First-principles data

C1 Ti2 (space group P-3m1, no. 164) / HSE / bulk modulus K 154 GPa
TaV5 (space group P-3m1) / PET-OMat-S (machine-learned potential) / bulk modulus K 166 GPa
Cd1 Hg1 O7 Zn5 (space group R3m, no. 160) / MACE-MPA-0 (machine-learned potential) / bulk modulus K 111 GPa
C1 Cd1 N2 (space group R-3m, no. 166) / r²SCAN / bulk modulus K 99 GPa
Ti1 Y5 Zn6 (space group Immm, no. 71) / PET-MAD-S 1.6 (machine-learned potential) / bulk modulus K 63 GPa
As1 Fe1 Ta1 (space group P-62m, no. 189) / r²SCAN (remark: doubtful: it relaxed to a cell whose proportions differ from the given one's by over 8%) / bulk modulus K 200 GPa
ScInTe2 (space group R-3m) / r²SCAN / bulk modulus K 34 GPa
Hg1 Se3 Te1 Zn3 (space group R3m, no. 160) / GGA-PBEsol / bulk modulus K 56 GPa